Within r2SCAN+rVV10, tetragonal CsRu2P2 (I4/mmm, no. 139) is found to have a theoretical density of 5.87 g/cm³, an energy above the convex hull of competing phases of -81 meV atom⁻¹, an E_coh of 4.98 eV per atom and an electronic density of states at the Fermi level N(EF) of 0.47 per eV per atom.
Within r2SCAN+D4, orthorhombic (H3O)Cl5 (Pmn2_1, no. 31) is found to have a theoretical density of 1.81 g/cm³ and an energy above the convex hull of competing phases of 45 meV atom⁻¹.
triclinic Li4BeO3 (P-1, no. 2) was studied in PBE, where its theoretical density equals 2.15 g/cm³, its energy above the convex hull of competing phases equals 36 meV atom⁻¹ and its E_coh equals 4.47 eV per atom.
orthorhombic CaPtCd2 (Cmcm, no. 63) was studied in r²SCAN, where its theoretical density equals 8.59 g/cm³, its energy above the convex hull of competing phases equals -23 meV atom⁻¹, its E_coh equals 3.10 eV per atom and its electronic density of states at the Fermi level N(EF) equals 0.48 per eV per atom.